Simulation summary

We ran r2SCAN ΔSCF on HSE06 geometries on a Si atom (bonded to 4 O at 1.59 to 1.65 Å; 1.7 Å from the defect's centre; 0.3 Å into the amorphous SiO2 from the interface) at an O vacancy (charge +2; 1.9 Å into the amorphous SiO2 from the interface) in a stack of orthorhombic Hf0.5Zr0.5O2(100) slab supported on non-crystalline SiO2 (remark: atoms' shifts narrowly missed their lab check; one small model of the interface; the alloy is an ordered stand-in; includes a wider rearrangement of the stack; atoms move off their sites; the defect has rebonded away from its first site; the frozen core made Si's shifts 12% too large in test molecules) and found that its ΔE_B(Si 2p) referenced to the average line position inside the a-SiO2 layer without the defect is -0.50 eV.

We ran HSE06 on the (N_O + Y_Al) complex in alpha-Al2O3 (space group No. 167) (minimum-energy configuration at every charge state) (remark: not checked against measurements) and found that its V_rel (q = 0) is 15.4 Å3.

We ran PBEsol ΔSCF on r2SCAN geometries on an O atom (bonded to 2 Hf at 2.12 to 2.23 Å and 2 Zr at 2.20 to 2.33 Å; 3.2 Å from the defect's centre; 4.0 Å into the orthorhombic Hf0.5Zr0.5O2 from the electrode's outer plane that the polarization points towards) at interstitial O (1.9 Å into the orthorhombic Hf0.5Zr0.5O2 from the electrode's outer plane that the polarization points towards) in a stack of orthorhombic Hf0.5Zr0.5O2 between W(001) electrodes with 6.0 more O per nm² (remark: atoms' shifts narrowly missed their lab check; one small model of the interface; the stack has a lower, rebuilt form; includes a wider rearrangement of the stack; the oxide's binding energies are probably too high) and found that its Fermi-level-referenced O 1s binding energy (calibrated with one measured line) is 530.77 eV.

When an N vacancy with added O near the interface of HfO2 on GaN(0001) (1.5 Å into the GaN from interface 1, the Ga face, (0001), of GaN against HfO2) is calculated with HSE06 (remark: one site in one model; the defect moves or rebonds away from this site; includes a wider rearrangement of the stack; not checked against measurements), the O binding energy at fixed charge state q = +1 (free-atom reference, positive = bound) is 5.92 eV, the O BE w.r.t. isolated atom (Fermi level at GaN VB maximum, positive = bound) is 2.57 eV and the energy cost of removing the bound O as a free atom with E_F at mid-gap of GaN is 5.78 eV.

We ran r2SCAN on HSE06 geometries on the (B_Ga + Ga_As) complex in cubic GaAs (charge +1, spin 1/2, about Cs symmetry, nucleus: Ga with 1 B at 2.09 Å and 2 Ga at 2.57 Å, part of the defect and with the most spin) (remark: probably depends on the cell's size; the isotropic part lacks core polarization; in a test radical the isotropic part was over 25% off the all-electron value) and found that its isotropic hyperfine parameter a(⁶⁹Ga) is -114 MHz and its b(⁶⁹Ga) (axial hf term, A∥ = a + 2b) is 73.7 MHz.

We ran LDA on perovskite BaTiO3 with 1 Ti replaced by Ta and 1 O by N in a supercell of 8 formula units (most stable configuration found, fully relaxed, monoclinic Cm, pseudocubic a ≤ b ≤ c) (remark: not checked against measurements) and found that its lattice parameter a is 3.957 Å, its b-axis length is 3.957 Å, its cell length c is 3.985 Å, its formula unit volume V_fu is 62.39 Å3, its average M–X–M angle between connected octahedra is 174.1 deg and its max(abs(α − 90°), abs(β − 90°), abs(γ − 90°)) is 0.1 deg.

We ran binary-encounter-Bethe (BEB) theory on G0W0 levels//ωB97X-D3(BJ) on gaseous Mg(EtCp) (name: (ethylcyclopentadienyl)magnesium) (remark: not checked against measurements) and found that its electron-impact total ionization cross section (TICS) at 50 eV is 20.8 Å², its electron-impact total ionization cross section (TICS) at 70 eV is 21.3 Å², its electron-impact total ionization cross section (TICS) at 100 eV is 20.2 Å², its electron-impact total ionization cross section (TICS) at 200 eV is 15.5 Å², its electron-impact total ionization cross section (TICS) at 500 eV is 8.87 Å² and its electron-impact total ionization cross section (TICS) at 1000 eV is 5.32 Å².

When Al(CH3)F(ads) → AlF(ads) + CH3(ads) on NiAl(100) with Al termination is calculated with optB88-vdW//rev-vdW-DF2 (remark: the same calculation in rev-vdW-DF2 missed its lab check), the activation energy (E_a) relative to the adsorbed reactant state is 0.53 eV.

We ran PBEsol on r2SCAN geometries on Ca diffusion by exchange with a vacancy in TiSi2 (space group No. 70) (Si-site substitutional–vacancy pair, vacancy also on the Si site, a shortest and c longest axis) (remark: not checked against measurements) and found that its solute–vacancy binding energy (positive = attractive) is 1.48 eV.

We ran harmonic transition-state theory on RPBE//rev-vdW-DF2 on the dissociation of adsorbed SiCl4 into adsorbed SiCl3 and Cl on Ni/Si-terminated NiSi(111) with 7.8 preadsorbed Ni atoms per nm² (1.16 nm² surface supercell) (remark: DFT didn't follow the whole path; may be too fast, as any rise to the separated fragments isn't counted; the reactant is unbound in this method, so this means little) and found that its log10(k_f/s⁻¹) at 200 °C is 10.5, its log10(k_f/s⁻¹) at 300 °C is 10.9 and its log10(k_f/s⁻¹) at 400 °C is 11.1.

We ran RPBE on r2SCAN+rVV10 geometries on Y single atom on pristine 1T-phase SnS2 monolayer, free-standing (remark: the same calculation in r2SCAN+rVV10 missed its lab check; may not be converged; a lower state that displaces an atom of the sheet isn't counted) and found that its −ΔE_ads at the most stable site, relative to the free atom is 5.23 eV.

We ran PBEsol ΔSCF on r2SCAN geometries on C on P's site next to Sn on In's site in zinc-blende InP (space group F-43m) (charge 0, atom: Sn with 1 C at 2.18 Å and 3 P at 2.57 Å, part of the defect) (remark: such values missed their lab check, which had only other elements; one k-point can split like atoms by about 0.3 eV) and found that its Sn 3d core-level binding energy shift relative to substitutional Sn on the In site in charge state +1 is -0.41 eV.